Calculated properties

TmCuSi [P63/mmc] by DFT (r2SCAN) → thulium phonon band centre 98 1/cm, copper phonon band centre 155 1/cm, silicon phonon band centre 282 1/cm
B35 CoSn by DFT (r2SCAN) → elastic compliance sum S11 + S12 at 0 K 3.94 1/TPa, elastic compliance constant s13 at T = 0 K -0.88 1/TPa, elastic compliance constant s33 at T = 0 K 5.08 1/TPa
Lu2Si2O7 [C2/m], electron carriers by HSE06 + spin-orbit coupling → maximum S²σ/τ at room temperature 2.9 ×10¹⁰ W/(m K² s), maximum S²σ/τ at 600 K 7.9 ×10¹⁰ W/(m K² s), maximum S²σ/τ at 900 K 14 ×10¹⁰ W/(m K² s)
AgMg2WO6 [P1], T = 600 K by DFT (r2SCAN) → frequency at which the normalised accumulated lattice thermal conductivity reaches 50% 52 1/cm, frequency at which the normalised accumulated lattice thermal conductivity reaches 90% 150 1/cm
cubic carnegieite NaAlSiO4, p-type carriers by HSE06 + spin-orbit coupling (remark: The holes are so heavy that they may hop rather than move in bands, which the calculation assumes) → maximum S²σ/τ at room temperature 11 ×10¹⁰ W/(m K² s), maximum S²σ/τ at 600 K 12 ×10¹⁰ W/(m K² s), maximum S²σ/τ at 900 K 11 ×10¹⁰ W/(m K² s)
BiTaO4 [P-1], electrons by r2SCAN + spin-orbit coupling → Seebeck coefficient S at room temperature and doping concentration 1e+18 cm⁻³ -638 μV/K, Seebeck coefficient S at room temperature and doping concentration 1e+19 cm⁻³ -441 μV/K, Seebeck coefficient S at room temperature and doping concentration 1e+20 cm⁻³ -249 μV/K, Seebeck coefficient S at room temperature and doping concentration 1e+21 cm⁻³ -85 μV/K
MgCr5Se8 [F-43m], T = 300 K by DFT (r2SCAN) (remark: metallic, and in good metals electrons carry most of the heat; the lattice part leaves out scattering by electrons, so may be too high) → κ_L 3.9 W/m·K, κ_lat without phonon-isotope scattering 3.9 W/m·K, lattice thermal conductivity at a grain size of 100 nm 2.5 W/m·K, lattice heat diffusivity 2.2 mm²/s, heat capacity at constant volume (C_v) 1.79 MJ/(m³ K), heat-capacity-weighted anharmonic phonon linewidth as a percentage of frequency 1.1
Cu2CdSnTe2S2 [Fmm2] by r2SCAN + spin-orbit coupling (remark: The undoped crystal's own electrons and holes change the coefficient by 10 μV/K or more up to 10¹⁹ per cm³ at 300 K, up to 10²⁰ at 600 K and up to 10²⁰ at 900 K, and the second set's often at heavier doping and lower temperature too. Those values, of which some even have their sign reversed, hang on the gap, and on giving electrons and holes the same relaxation time. r2SCAN usually makes a gap too narrow. HSE06 gives these bands a gap of 0.53 eV) → S_c (undoped, 300 K) -136 μV/K, S_c (undoped, 600 K) -107 μV/K, S_c (undoped, 900 K) -99 μV/K
CaSiAs2 [I-42d] by DFT (r2SCAN) → refractive index n_⊥ for polarisation normal to c 3.118, refractive index for light polarized along the c axis 2.987
P [Pm] by r2SCAN+rVV10 → ΔH_f 0.09 eV per atom; vs measured: P (red): formation enthalpy -18.4 kJ/mol (298 K, relative to white P)
Fe5B3 [I4/mcm] by DFT (PBEsol) → ρ_a(300 K) 44 μΩ·cm, electrical resistivity along the c axis at room temperature 48 μΩ·cm
Er6CoBr10 [P-1], T = 300 K by r2SCAN+rVV10 → third- to second-order force ratio F_3/F_2 in percent at classical thermal displacements 20, four-phonon scattering as a percentage of all scattering of heat-carrying phonons 10, percent of lattice heat conduction due to interband phonon tunneling 10